Simulation summary

r2SCAN meta-GGA run on A15 Nb3Si in Pm-3n, F in an interstitial position (F_i) finished: binding energy for single-F insertion = 1.46 eV, ΔV on adding one F atom = 14.0 Å^3, F-induced change in net cell magnetic moment (one atom added) = 0.00 μB
r2SCAN+U run on monoclinic ordered Mg0.75Zn0.25FeP4O12 in P2 finished: shear modulus of elasticity = 41 GPa, Young modulus = 103 GPa